DFT results

crystal & space group & system & method & remark & ΔE$_{rel}$ at q = +2, initial geometry q = +1 [eV] & Huang–Rhys factor in charge state +2, starting from the geometry of charge state +1 & effective vibrational quantum ħΩ at charge +2 along the generalized coordinate Q between charge states +2 and +1 [meV] & ΔE$_{rel}$ at q = +1, initial geometry q = +2 [eV] & Huang–Rhys factor in charge state +1, starting from the geometry of charge state +2 & effective vibrational quantum ħΩ at charge +1 along the generalized coordinate Q between charge states +2 and +1 [meV] \\
\hline
monoclinic HfO2 & P21/c & interstitial B, net spin 1 μB at charge +2 and 0 μB at charge +1, in a metastable form at charge +2 & hybrid DFT (HSE06) & one charge is never the lowest (negative U); such values missed their lab check & 1.43 & 37 & 35 & 1.41 & 35 & 36 \\